1. GaZnAuZr in #47: r2SCAN meta-GGA ρλ along the worst axis 13.5 ×10⁻¹⁶ Ω m²
2. IrCuBi₂O₈ in #65: r²SCAN+U ρλ along the worst axis 46.6 ×10⁻¹⁶ Ω m², transport spin polarization -64 %
3. InPtRh in #194: r2SCAN meta-GGA ρλ along the worst axis 21.9 ×10⁻¹⁶ Ω m²
4. GaZn₂Ti₂ in #65: r2SCAN meta-GGA ρλ along the worst axis 15.0 ×10⁻¹⁶ Ω m²
5. MgMnPt6 in P4/mmm: r2SCAN meta-GGA ρλ along the worst axis 8.20 ×10⁻¹⁶ Ω m², transport spin polarization 3 %
6. BiGa₅In₅ in #187: r2SCAN meta-GGA ρλ along the worst axis 19.4 ×10⁻¹⁶ Ω m²
7. Rh₆Mg₅P in #71: r2SCAN meta-GGA ρλ along the worst axis 19.6 ×10⁻¹⁶ Ω m²
8. Rh₃Ru₂FeSc₂B₂ in #55: r2SCAN meta-GGA ρλ along the worst axis 41.9 ×10⁻¹⁶ Ω m²
9. Zr3NiPd2Zn3 in P-62m: r2SCAN meta-GGA ρλ along the worst axis 19.1 ×10⁻¹⁶ Ω m²
10. AlGa₃Mg₃ in #12: r2SCAN meta-GGA ρλ along the worst axis 28.5 ×10⁻¹⁶ Ω m²
11. CuAuSbTe in R-3m: r2SCAN meta-GGA ρλ along the worst axis 18.1 ×10⁻¹⁶ Ω m²
12. HfCuSr₂Se₅ in #36: r²SCAN+rVV10 ρλ along the worst axis 263 ×10⁻¹⁶ Ω m²